DFT results

Si(100)-(2×1), with one H on each dimer atom, Cl atom (bonded to Si of the surface) of reacted SnCl4 (split into Cl3Sn (on Si) and Cl (on Si)), coverage 0.85 per nm² | PBEsol ΔSCF on r2SCAN+rVV10 geometries (remark: not checked against measurements; other products may be lower) | Cl 2p3/2 core-level shift with respect to Sn-bound Cl in gaseous SnCl4: -2.50 eV
NH2/NH-terminated a-Si3N4 (4.3 NH2 nm⁻², 4.3 NH nm⁻²), Cl atom (bonded to Si; accepting an H bond from N) of intact adsorbed SiH2Cl2, adsorption density 0.86 nm⁻² | r2SCAN ΔSCF on r2SCAN+rVV10 geometries (remark: not checked against measurements; one small patch, and a learned potential made the glass; the surface is metastable, as it has a lower form) | Cl 2p3/2 core-level shift with respect to Si-bound Cl in gaseous SiH2Cl2: -3.93 eV | initial-state term of ΔEB(Cl 2p3/2) relative to Cl attached to Si in SiH2Cl2 gas: -2.53 eV | final-state contribution to the Cl 2p3/2 core-level shift relative to Cl bonded to Si in gas-phase SiH2Cl2: -1.40 eV